{"formula": "monoclinic AgAuBr4", "sg": "C2/c", "xc": "HSE06", "calculated bandgap [eV]": 1.19}
{"formula": "monoclinic IrV3Te8", "sg": "C2/m", "xc": "HSE06", "calculated bandgap [eV]": 0.00}